DFT results

## LiZn2InSe4 in I-4
derived from G0W0 with the Wannier-Mott model (from r2SCAN) results
calculated distance of the optical gap E<sub>opt</sub> from 2.5 eV: 0.14 eV